Calculations on the (11-20) face of Al2CS (R3m, No. 160) (13.8 Å film) with DFT-LDA yield an ionization energy of 4.98 eV.